## adsorbate-free Mo (110) facet, surface Mo atom (bonded to H and 10 Mo, and to C of the adsorbate; 0.1 Å above the adsorbate-free surface's top heavy atom; one of 2 alike) beside the adsorbed product of the step Me* → CH2* + H* (earlier: Me is adsorbed alone), areal coverage of 0.89 per square nanometer
r2SCAN+rVV10 results
remark: the product may have lower forms
bond length d(Mo-H): 2.04 Å
min. Mo-Mo bond distance: 2.68 Å
Mo-Mo bond length (max): 3.16 Å
d(Mo–C_ads): 2.35 Å